First-principles data

DFT-LDA run on LiAlO2 (I41/amd), (110) surface, 8.2 Å film (remark: doubtful: it includes the strain energy of another functional's geometry) finished: surface energy = 2.27 J/m2
OFR2 run on LaPd9Y2 (P4/mmm, No. 123), Sc dopant on an Y site (Sc_Y), 1 in 4 finished: density of states within about 0.4 eV of the Fermi level = 0.541 states/eV per atom
PET-MAD-S 1.6 (machine-learned potential) run on AgKSe (P4/nmm, No. 129) finished: elastic constant C44 = 13.09 GPa, Poisson's ratio (Hill average) = 0.286, longitudinal speed of sound in a polycrystal = 3.199 km/s, transverse speed of sound in a polycrystal = 1.750 km/s, elastic Debye temperature = 195.7 K
HSE run on MnAl2 (Cmcm) finished: net spin moment of the cell = 34.51 μB, largest spin moment on one atom = 3.411 μB
GGA-PBEsol run on Sc2RuPd (P4/mmm) finished: density of states within about 0.2 eV of the Fermi level = 0.307 states/eV per atom, mean Fermi velocity = 4.955 10⁵ m/s, shear modulus (Hill average) = 62.64 GPa, Young's modulus (Hill average) = 163.8 GPa, elastic constant C11 = 245.7 GPa, elastic constant C12 = 92.47 GPa
SevenNet-0 (machine-learned potential) run on GaAlB2P4 (Pm), neutral P vacancy (site 2 of 4), 64-atom cell, from the pure elements finished: formation energy = 2.86 eV
r2SCAN0 run on ordered Ga0.25Al0.75As (I-42m, No. 121) finished: calculated widest gap near the Fermi level = 2.912 eV, calculated gap between filled and empty levels = 2.912 eV [experimental value: Ga0.25Al0.75As (alloy, F-43m): band gap = 2.0 eV (300 K, indirect, Schottky barrier photoresponse)]
r2SCANh run on In2MgSe4 (P-42m, No. 111) finished: calculated widest gap near the Fermi level = 2.123 eV, calculated gap between filled and empty levels = 2.123 eV
mBEEF run on PtRuTa2 (I4/mmm, No. 139), Mo dopant on a Ru site (Mo_Ru), 1 in 8 (remark: doubtful: it includes the strain energy of another functional's geometry) finished: substitution energy = 1.24 eV
PET-OMat-S (machine-learned potential) run on Fe4Si3Ge5 (C2) finished: bulk modulus = 123 GPa
HSE run on Mg4PtSi2 (R-3m), Ag substituting for Pt, 1 in 4 finished: density of states within about 0.4 eV of the Fermi level = 0.277 states/eV per atom
GGA-PBEsol run on Ir4NbSi3Y2 (P-4m2, No. 115), As dopant on a Si site (As_Si) (5-fold site), 1 in 12 finished: density of states within about 0.4 eV of the Fermi level = 0.573 states/eV per atom
r²SCAN run on Al3Ni (Pmmm, No. 47), Ga dopant on an Al site (Ga_Al) (next to 10 Al and 2 Ni), 1 in 24 finished: substitution energy = 0.13 eV
r²SCAN run on cubic CaO3Si perovskite, Pt dopant on a Si site (Pt_Si), 1 in 8 finished: lattice constant a = 3.619 Å, mean distance from the doped site to its 6 nearest neighbours = 1.930 Å, change in volume per atom = 4.136 %
r²SCAN run on C6NbTa3V2 (P4mm, No. 99), Zr dopant on a vanadium site (Zr_V) (site 1 of 2), 1 in 8 finished: lattice constant a = 3.119 Å, lattice constant c = 13.17 Å, mean distance from the doped site to its 6 nearest neighbours = 2.258 Å, change in volume per atom = 1.440 %
HSE12 run on BeZnTe2 (Pna21), (010) surface, 16.5 Å film finished: calculated band gap = 3.05 eV